the tetragonal FeWO4Cl (001) surface [P4/nmm, tetragonal] was studied in r2SCAN+U+rVV10, where its IP equals 8.59 eV. Within r²SCAN, the rhombohedral CsNi4As7 (0001) surface [R-3, rhombohedral] (NSP calculation) is found to have an IP of 4.30 eV. the monoclinic Bi2Mg9Te6 (001) surface [C2, monoclinic] was studied in r2SCAN+rVV10, where its IP equals 5.19 eV. the orthorhombic BiGaO3 (110) surface [Pmc21, orthorhombic] was studied in r²SCAN, where its IP equals 6.81 eV.